{"compound": "TaTiSi", "space_group": "I4/mmm", "method": "r2SCAN meta-GGA", "density of states within about 0.2 eV of the Fermi level [states/eV per atom]": 0.552, "Drude plasma energy (mean over directions) [eV]": 4.189, "Drude plasma energy (in the basal plane) [eV]": 4.635, "Drude plasma energy (along c) [eV]": 3.112, "resistivity times mean free path, ρλ (mean over directions) [10⁻¹⁶ Ω m²]": 13.14, "resistivity times mean free path, ρλ (in the basal plane) [10⁻¹⁶ Ω m²]": 10.71}
{"compound": "ordered Sn0.25Si0.75", "space_group": "#166", "method": "r2SCAN meta-GGA", "lowest optical phonon at the zone centre (negative if imaginary) [cm⁻¹]": 52.92}
{"compound": "NSc2TiZn", "space_group": "#123", "method": "DFT (PBEsol)", "remark": "without LO-TO splitting", "highest zone-center phonon frequency [cm⁻¹]": 588}
{"compound": "Al8LaSc3", "space_group": "#156", "method": "HSE06 hybrid DFT", "remark": "doubtful: it includes the strain energy of another functional's geometry", "formation energy [eV per atom]": -0.5}
{"compound": "AlNTiV", "space_group": "#187", "method": "PBEsol+DMFT", "largest lasting moment of a d shell in the paramagnet [μB]": 0.316, "largest instantaneous moment of a d shell [μB]": 1.856, "mass enhancement of the quasiparticles": 1.322}
{"compound": "InAl2NAs2", "space_group": "Cm", "method": "DFT-LDA", "formation energy [eV per atom]": -0.5}
{"compound": "AsSiTi6", "space_group": "#200", "method": "HSE06 hybrid DFT", "computed band gap [eV]": 0.0}
{"compound": "Hf3ZrC", "space_group": "Pm-3m", "method": "r2SCAN meta-GGA", "density of states within about 0.2 eV of the Fermi level [states/eV per atom]": 1.359, "Drude plasma energy (mean over directions) [eV]": 3.894, "resistivity times mean free path, ρλ (mean over directions) [10⁻¹⁶ Ω m²]": 10.38}
{"compound": "YAgSeS", "space_group": "P3m1", "system": "+0.5% biaxial strain in the (0001) plane", "method": "r2SCAN meta-GGA", "lattice constant a [Å]": 4.124, "lattice constant c [Å]": 20.30, "density [g/cm³]": 5.127, "mean distance to the nearest neighbour [Å]": 2.637, "shortest distance from Se to its first shell of neighbours [Å]": 2.571, "longest distance from Se to its first shell of neighbours [Å]": 2.908}
{"compound": "aluminium sulfide", "space_group": "#44", "method": "r2SCAN meta-GGA", "computed smallest direct gap [eV]": 2.458, "expt.": "Al2S3 (P61): band gap = 4.1 eV"}
{"compound": "CaO6Pb2Pt", "space_group": "#65", "method": "DFT (PBEsol)", "bulk modulus [GPa]": 119}
{"compound": "As2Ba4Bi2InTl3", "space_group": "#8", "method": "r2SCAN meta-GGA", "remark": "doubtful", "mean electron effective mass [electron masses]": 0.47}
{"compound": "Ag2Au", "space_group": "#139", "system": "+1% biaxial strain in the (001) plane", "method": "HSE06 hybrid DFT", "lowest optical phonon at the zone centre (negative if imaginary) [cm⁻¹]": 77.52}
{"compound": "Br6PRb", "space_group": "#12", "system": "+1.5% biaxial strain in the (001) plane", "method": "MS1", "volume [Å³ per atom]": 38}
{"compound": "hexagonal GaInO3", "system": "+0.75% shear strain between [0001] and [11-20]", "method": "r2SCAN meta-GGA", "mean distance to the nearest neighbour [Å]": 1.987, "shortest distance from Ga to its first shell of neighbours [Å]": 1.917, "longest distance from Ga to its first shell of neighbours [Å]": 1.958}
{"compound": "LiNiSiY", "space_group": "#216", "method": "AM05", "mean electron effective mass [electron masses]": 0.74}
{"compound": "Al2Nb2Ru5Ti", "space_group": "#123", "method": "SOGGA", "computed band gap [eV]": 0.0}
{"compound": "SSb2Sc3", "space_group": "#164", "method": "r2SCAN meta-GGA", "lattice constant a [Å]": 3.982, "lattice constant c [Å]": 9.909, "density [g/cm³]": 5.010, "mean distance to the nearest neighbour [Å]": 2.801}
{"compound": "ordered TiSi0.5Sn0.5", "space_group": "#119", "method": "r2SCAN meta-GGA", "density of states within about 0.2 eV of the Fermi level [states/eV per atom]": 0.768, "mean Fermi velocity [10⁵ m/s]": 3.178, "Drude plasma energy (mean over directions) [eV]": 4.024, "Drude plasma energy (in the basal plane) [eV]": 3.817, "Drude plasma energy (along c) [eV]": 4.411, "resistivity times mean free path, ρλ (mean over directions) [10⁻¹⁶ Ω m²]": 12.86}
{"compound": "ordered InP0.2As0.4Sb0.4", "space_group": "#44", "system": "+3.6% shear strain between [100] and [001]", "method": "DFT (PBEsol)", "energy relative to the unstrained cell [meV/atom]": 3.888, "shear stress [GPa]": 1.157}
{"compound": "Ni3AgAu2In6", "space_group": "R-3", "system": "+1.5% biaxial strain in the (0001) plane", "method": "r2SCAN meta-GGA", "lowest optical phonon at the zone centre (negative if imaginary) [cm⁻¹]": 59.63}
{"compound": "AlCuIn4Te8", "space_group": "#111", "method": "HSEsol", "volume [Å³ per atom]": 33}
{"compound": "Cl4CsTlZn", "space_group": "#107", "method": "WC", "mean electron effective mass [electron masses]": 0.73}
{"compound": "Co2Nb", "space_group": "#227", "method": "PBEsol+DMFT", "largest lasting moment of a d shell in the paramagnet [μB]": 0.240, "largest instantaneous moment of a d shell [μB]": 1.752, "mass enhancement of the quasiparticles": 1.390}
{"compound": "La2PdGa", "space_group": "P4/mmm", "method": "DFT (PBEsol)", "lowest optical phonon at the zone centre (negative if imaginary) [cm⁻¹]": 62.46}
{"compound": "C2NNbTi2", "space_group": "#156", "method": "MACE-MPA-0 (machine-learned potential)", "remark": "without LO-TO splitting", "highest zone-center phonon frequency [cm⁻¹]": 659}
{"compound": "CN2V3", "space_group": "#71", "method": "DFT-LDA", "computed band gap [eV]": 0.0}
{"compound": "TiF", "space_group": "R-3m", "system": "at 3 GPa", "method": "rVV10", "density of states within about 0.2 eV of the Fermi level [states/eV per atom]": 0.350, "mean Fermi velocity [10⁵ m/s]": 1.552}
{"compound": "cubic BAs", "space_group": "F-43m", "system": "-3% uniaxial strain along [001]", "method": "GFN1-xTB (tight binding)", "energy relative to the unstrained cell [meV/atom]": 9.039, "uniaxial stress, positive in tension [GPa]": -7.284}
{"compound": "CuNiP", "space_group": "P4/nmm", "method": "revTPSS", "density of states within about 0.2 eV of the Fermi level [states/eV per atom]": 0.628}
{"compound": "Ba3Lu2O6", "space_group": "#139", "method": "MACE-MPA-0 (machine-learned potential)", "volume [Å³ per atom]": 18}
{"compound": "CGe3Sn4", "space_group": "#115", "method": "GFN1-xTB (tight binding)", "remark": "without LO-TO splitting", "highest zone-center phonon frequency [cm⁻¹]": 484}